According to PW91, InScO3 in No. 155 has a theoretical min. direct gap of 3.170 eV.

At the HSE06@PBE level, Mg3Cd3S5Se in P3m1 (+4.5% shear strain between [1-100] and [11-20]) shows a theoretical min. direct gap of 2.443 eV.